First-principles data

Fe5Ga (C2/m); PBEsol+DMFT; largest persistent d-electron local moment in the paramagnet: 1.969 μ_B; largest instantaneous d-electron local moment: 2.429 μ_B
O3-NaS₂Ti (R3̄m, No. 166), (112̄0) face, 3.5 Å film; PBEsol+DMFT; largest persistent d-electron local moment in the paramagnet: 0.713 μ_B; largest instantaneous d-electron local moment: 1.581 μ_B
Ge₂LaMnTi (I4̄m2, No. 119), (100) face, 8.1 Å film; PBEsol+DMFT; largest persistent d-electron local moment in the paramagnet: 3.187 μ_B; largest instantaneous d-electron local moment: 3.413 μ_B
CrIrMnSi, (110)-oriented film, about 8 Å thick, with Nb for the outermost Cr; PBEsol+DMFT; largest persistent d-electron local moment in the paramagnet: 2.898 μ_B; largest instantaneous d-electron local moment: 3.221 μ_B